Simulation summary

Within PET-OMat-S (machine-learned potential), FeNiF4 (010) (Cmmm) (slab thickness = 10.1 Å) is found to have a surface formation energy of 0.61 J m-2.

Within DFT (PBEsol), NbWMo (010) (Fmm2) (slab thickness = 11.3 Å) is found to have a surface formation energy of 3.08 J m-2.

Within r2SCAN meta-GGA, the (100) surface of Zr4AgCu (C2/m) (11.4 Å film) (remark: doubtful: it includes the strain energy of another functional's geometry) is found to have a surface formation energy of 2.35 J m-2.

Within PET-MAD-S 1.6 (machine-learned potential), β-germanium nitride (0001) (P6_3/m) (slab thickness = 7.7 Å) is found to have a surface formation energy of 2.27 J m-2.